Computed values

crystal & symmetry & system & method & remark & result \\
\hline
Ta6Cr5Mn & Immm, No. 71 & (001) surface plane, 13.0 Å thick & r2SCAN+rVV10 & - & surface energy 3.43 J/m² \\
CuMoO4-III & - & (001) surface plane, 17.4 Å thick & PBEsol & not the ground state & density of states within about 0.2 eV of the Fermi level 0.257 states/eV per atom; spin polarisation near the Fermi level -20.33 % \\